Simulation summary

zinc-blende carborundum, Sc$_{C}$ defect, charge state +1, off-site Sc (interstitial–vacancy-like), free-carrier scattering neglected, defect concentration 1×10²⁰ cm⁻³ by r2SCAN + T-matrix and Boltzmann transport (remark: this method missed its lab check on dopants that give free carriers; the defect's scattering is probably a little low; may not be converged in the phonon mesh) → phonon thermal conductivity at room temperature with defect-induced force-constant changes but no mass difference 212 W/(m K)
wurtzite GaN (P63mc), O on N's site, charge +1, no free-carrier scattering, 1e20 defects/cm³, averaged over directions by PBEsol (partly with r2SCAN force constants) + T-matrix and Boltzmann transport (remark: the same calculation in r2SCAN missed its lab check on dopants that give free carriers; the defect's scattering is probably a little low) → lattice thermal conductivity κ$_L$ at room temperature for a boundary mean free path of 20 nm 18.6 W/(m K), lattice thermal conductivity κ$_L$ at room temperature for a boundary mean free path of 100 nm 48.6 W/(m K), lattice thermal conductivity κ$_L$ at room temperature for a boundary mean free path of 1000 nm 108 W/(m K)
MgO (Fm-3m), Ga on Mg's site, charge +1, no free-carrier scattering, 1e20 defects/cm³ by HSE06 (partly with r2SCAN force constants) + T-matrix and Boltzmann transport (remark: the same calculation in r2SCAN missed its lab check on dopants that give free carriers; the defect's scattering is probably a little low) → phonon thermal conductivity at room temperature with defect-induced force-constant changes but no mass difference 51.6 W/(m K)
monoclinic ZrO2 (P21/c), vacancy on Zr's site, charge -4, no free-carrier scattering, averaged over directions by HSE06 (partly with r2SCAN force constants) + T-matrix and Boltzmann transport (remark: the same calculation in r2SCAN missed its lab check on dopants that give free carriers; the defect's scattering is probably a little low; the change in the bonds probably reaches beyond the atoms calculated; the host's anharmonic force constants fit less well than usual; a lower structure may have been missed; this charge state may not be the stable one) → phononic thermal conductivity at room temperature with 1 × 10¹⁷ defects per cubic centimeter 11.1 W/(m K), lattice thermal conductivity κ$_L$ (300 K, 1e18 defects/cm³) 11.0 W/(m K), lattice thermal conductivity at room temperature for a defect concentration of 1 × 10¹⁹ cm⁻³ 10.3 W/(m K), lattice thermal conductivity κ$_L$ (300 K, 1e20 defects/cm³) 7.11 W/(m K), phonon thermal conductivity at room temperature and a defect density of 1 × 10²¹ cm⁻³ 3.19 W/(m K)
zinc-blende gallium(III) arsenide, Al$_{i}$ defect, charge state +3, free-carrier scattering neglected, defect concentration 1 × 10²⁰ cm⁻³ by HSE06 (partly with r2SCAN force constants) + T-matrix and Boltzmann transport (remark: the same calculation in r2SCAN missed its lab check on dopants that give free carriers; the defect's scattering is probably a little low) → LTC at room temperature with the defect modelled as massless and altering only the interatomic force constants 28.2 W/(m K)
β-Si3N4 (P63/m) by HSE06 (partly with r2SCAN force constants) + Boltzmann transport (3- and 4-phonon and isotope scattering) (remark: the same calculation in r2SCAN missed its lab check; this method makes the pure crystal's conductivity far too high) → 300 K lattice thermal conductivity k$_{⊥c}$ 141 W/(m K), κ$_{ph}$(300 K) along c 332 W/(m K); vs observed: thermal conductivity = 180 W/(m K) (β, along c, from thermal diffusivity)
sapphire (aluminium oxide), Hf$_{Al}$ defect, uncharged, spin moment 1 μ$_B$ per defect, 1e20 defects per cm³ by r2SCAN + T-matrix and Boltzmann transport (remark: this method missed its lab check; leaves out scattering by the defect's spin or reorientation; may not be converged in the phonon mesh) → 300 K lattice thermal conductivity k$_{⊥c}$ 26.4 W/(m K), κ$_{ph}$(300 K) along c 27.9 W/(m K)
ZnInGaO4 (R3m), B on In's site, ordered model, neutral, B relaxed off the site, like an interstitial beside a vacancy, 1e20 defects/cm³ by r2SCAN + T-matrix and Boltzmann transport (remark: this method missed its lab check; the real, disordered material conducts heat much less well) → 300 K lattice thermal conductivity k$_{⊥c}$ 18.3 W/(m K), κ$_{ph}$(300 K) along c 15.4 W/(m K)
wurtzite aluminium nitride, Pb$_{Al}$ defect, defect charge -1, conc. 1E20 cm-3, w/o free-carrier scattering, directional avg. by HSE06 (partly with r2SCAN force constants) + T-matrix and Boltzmann transport (remark: the same calculation in r2SCAN missed its lab check on dopants that give free carriers) → phonon thermal conductivity at room temperature with the defect's mass mismatch but unchanged force constants 118 W/(m K)
cubic BAs (F-43m), H on As's site, neutral, H relaxed off the site, 1e20 defects/cm³ by HSE06 (partly with r2SCAN force constants) + T-matrix and Boltzmann transport (remark: the same calculation in r2SCAN missed its lab check; from a small supercell, whose images affect the defect strongly) → phonon thermal conductivity at room temperature with the defect's mass mismatch but unchanged force constants 227 W/(m K), phonon thermal conductivity at room temperature with defect-induced force-constant changes but no mass difference 97.8 W/(m K)
cubic boron monophosphide, C$_{B}$ defect, uncharged, spin moment 1 μ$_B$ per defect, 1e20 defects per cm³ by r2SCAN + T-matrix and Boltzmann transport (remark: this method missed its lab check; leaves out scattering by the defect's spin or reorientation; sensitive to a small gap between the defect's levels) → phonon thermal conductivity at room temperature with the defect's mass mismatch but unchanged force constants 472 W/(m K), phonon thermal conductivity at room temperature with defect-induced force-constant changes but no mass difference 407 W/(m K)
diamond cubic elemental silicon, C$_{i}$ defect, q = +1, 1 unpaired spin, defect density 1e20 cm⁻³, without phonon-carrier scattering by r2SCAN + T-matrix and Boltzmann transport (remark: this method missed its lab check on dopants that give free carriers; leaves out scattering by the defect's spin or reorientation) → lattice thermal conductivity κ$_L$ at room temperature for a boundary mean free path of 20 nm 13.6 W/(m K), lattice thermal conductivity κ$_L$ at room temperature for a boundary mean free path of 100 nm 26.0 W/(m K), lattice thermal conductivity κ$_L$ at room temperature for a boundary mean free path of 1000 nm 40.1 W/(m K)
wurtzite beryllia, Ga$_{Be}$ defect, defect charge +1, conc. 1E20 cm-3, w/o free-carrier scattering, directional avg. by r2SCAN + T-matrix and Boltzmann transport (remark: this method missed its lab check on dopants that give free carriers) → phonon thermal conductivity at room temperature with the defect's mass mismatch but unchanged force constants 191 W/(m K)
cubic indium sesquioxide, B$_{In}$ defect, B displaced from the C2 In site (B_i–V_In-like), q = 0 by PBEsol (partly with r2SCAN force constants) + T-matrix and Boltzmann transport (remark: the same calculation in r2SCAN missed its lab check; rough, as it's largely extrapolated to long waves) → phonon thermal conductivity at room temperature and a defect density of 1 × 10²¹ cm⁻³ 4.31 W/(m K)
ZB indium(III) phosphide, Ta$_{In}$ defect, charge q = 0, 2S = 2 by PBEsol (partly with r2SCAN force constants) + T-matrix and Boltzmann transport (remark: the same calculation in r2SCAN missed its lab check; leaves out scattering by the defect's spin or reorientation; from a small supercell, whose images affect the defect strongly) → phononic thermal conductivity at room temperature with 1 × 10¹⁷ defects per cubic centimeter 51.1 W/(m K), lattice thermal conductivity κ$_L$ (300 K, 1e18 defects/cm³) 50.5 W/(m K), lattice thermal conductivity at room temperature for a defect concentration of 1 × 10¹⁹ cm⁻³ 46.0 W/(m K), lattice thermal conductivity κ$_L$ (300 K, 1e20 defects/cm³) 29.3 W/(m K), phonon thermal conductivity at room temperature and a defect density of 1 × 10²¹ cm⁻³ 13.0 W/(m K)
cubic aluminium arsenide, Ru$_{Al}$ defect, charge state +1, free-carrier scattering neglected, defect concentration 1 × 10²⁰ cm⁻³ by r2SCAN + T-matrix and Boltzmann transport (remark: this method missed its lab check on dopants that give free carriers; the defect's scattering is probably a little low) → lattice thermal conductivity κ$_L$ at room temperature for a boundary mean free path of 20 nm 7.56 W/(m K), lattice thermal conductivity κ$_L$ at room temperature for a boundary mean free path of 100 nm 16.7 W/(m K), lattice thermal conductivity κ$_L$ at room temperature for a boundary mean free path of 1000 nm 30.6 W/(m K)
monoclinic gallia, P$_{Ga}$ defect, defect of charge +2 on a tetrahedral Ga site, directional average, phonon scattering by free carriers not included by HSE06 (partly with r2SCAN force constants) + T-matrix and Boltzmann transport (remark: the same calculation in r2SCAN missed its lab check on dopants that give free carriers; the defect's scattering is probably a little low) → phononic thermal conductivity at room temperature with 1 × 10¹⁷ defects per cubic centimeter 16.2 W/(m K), lattice thermal conductivity κ$_L$ (300 K, 1e18 defects/cm³) 16.2 W/(m K), lattice thermal conductivity at room temperature for a defect concentration of 1 × 10¹⁹ cm⁻³ 15.9 W/(m K), lattice thermal conductivity κ$_L$ (300 K, 1e20 defects/cm³) 13.6 W/(m K), phonon thermal conductivity at room temperature and a defect density of 1 × 10²¹ cm⁻³ 8.00 W/(m K)
zinc-blende GeSi, Hf$_{Si}$ defect, ordered structure, neutral charge state, defect concentration 1×10²⁰ cm⁻³ by HSE06 (partly with r2SCAN force constants) + T-matrix and Boltzmann transport (remark: the same calculation in r2SCAN missed its lab check; from a small supercell, whose images affect the defect strongly; the real, disordered material conducts heat much less well) → phonon thermal conductivity at room temperature with the defect's mass mismatch but unchanged force constants 46.0 W/(m K), phonon thermal conductivity at room temperature with defect-induced force-constant changes but no mass difference 41.5 W/(m K)
C (Fd-3m), interstitial Ni, neutral by PBEsol (partly with r2SCAN force constants) + T-matrix and Boltzmann transport (remark: the same calculation in r2SCAN missed its lab check; from a small supercell, whose images affect the defect strongly) → phononic thermal conductivity at room temperature with 1 × 10¹⁷ defects per cubic centimeter 2280 W/(m K), lattice thermal conductivity κ$_L$ (300 K, 1e18 defects/cm³) 2090 W/(m K), lattice thermal conductivity at room temperature for a defect concentration of 1 × 10¹⁹ cm⁻³ 1330 W/(m K), lattice thermal conductivity κ$_L$ (300 K, 1e20 defects/cm³) 374 W/(m K)
zinc-blende indium(III) arsenide, Li$_{In}$ defect, charge state -2, free-carrier scattering neglected, defect concentration 1 × 10²⁰ cm⁻³ by r2SCAN + T-matrix and Boltzmann transport (remark: this method missed its lab check on dopants that give free carriers; the defect's scattering is probably a little low; the change in the bonds probably reaches beyond the atoms calculated; the host's gap nearly or wholly closes in this functional) → phonon thermal conductivity at room temperature with defect-induced force-constant changes but no mass difference 13.0 W/(m K)
boron nitride (No. 216), Na$_{i}$ defect, charge state +1, free-carrier scattering neglected, defect concentration 1 × 10²⁰ cm⁻³ by PBEsol (partly with r2SCAN force constants) + T-matrix and Boltzmann transport (remark: the same calculation in r2SCAN missed its lab check on dopants that give free carriers; the defect's scattering is probably a little low) → LTC at room temperature with the defect modelled as massless and altering only the interatomic force constants 364 W/(m K)
zinc-blende aluminium phosphide, Sb$_{P}$ defect, N$_{defect}$ = 1E+20 cm-3, zero defect charge by r2SCAN + T-matrix and Boltzmann transport (remark: this method missed its lab check) → lattice thermal conductivity κ$_L$ at room temperature for a boundary mean free path of 20 nm 11.0 W/(m K), lattice thermal conductivity κ$_L$ at room temperature for a boundary mean free path of 100 nm 21.2 W/(m K), lattice thermal conductivity κ$_L$ at room temperature for a boundary mean free path of 1000 nm 32.3 W/(m K)
wurtzite zinc(II) oxide, Na$_{Zn}$ defect, defect charge -1, conc. 1E20 cm-3, w/o free-carrier scattering, directional avg. by HSE06 (partly with r2SCAN force constants) + T-matrix and Boltzmann transport (remark: the same calculation in r2SCAN missed its lab check on dopants that give free carriers) → phonon thermal conductivity at room temperature with the defect's mass mismatch but unchanged force constants 49.6 W/(m K)